Simulation summary

When FrAg2CuS2 (C2/m) is calculated with DSH, the computed energy gap is 3.75 eV.
We ran r2SCAN on the Mn5Co6Si(001) surface (Immm) (11.9 Å film) and found that its computed energy gap is 0.00 eV.
We ran vdW-DF-cx on substitutional In on the Al site (InAl) (site 1 of 3) in Ca2MgAu3Al4 (C222) (1 in 12) (remark: doubtful: it includes the strain energy of another functional's geometry) and found that its ΔE_sub is 0.54 eV.
We ran r2SCAN on the neutral Al vacancy (VAl) (next to 6 Al, 2 Co and 6 Ru) in RuCoAl2 (Pmm2) (24-atom cell, from the pure elements) and found that its formation energy is 4.56 eV.
When YZr3Al8 (P3m1) is calculated with PBEsol, the cell length a is 5.298 Å and the c-axis length is 8.848 Å.
We ran PBEsol on substitutional C on the Si site (CSi) (site 7 of 10) in SnGe3Si10 (R3m) (1 in 30) and found that its DOS within ~0.4 eV of E_F is 0.110 states/eV per atom.
When substitutional Bi on the Ti site (BiTi) (site 1 of 2) in gamma-Ti3O5 (1 in 12) is calculated with BEEF-vdW, the DOS within ~0.4 eV of E_F is 0.518 states/eV per atom.
We ran HSE06 on a neutral S-on-Cu antisite in CuS2 (R-3m) (24-atom cell) and found that its DOS within ~0.4 eV of E_F is 0.286 states/eV per atom.